crystal	space group	system	method	remark	net spin within the atom's Voronoi cell [electrons]
zinc-blende SiGe	F-43m	H at an interstitial site (H_i), an ordered alloy, charge 0, spin 1/2, about C3v symmetry, nucleus: Ge with 4 Si at 2.41 to 2.75 Å, with the most spin	r²SCAN on HSE06 geometries	this charge is never the stable one; probably depends on the cell's size; sensitive to the k-mesh	0.136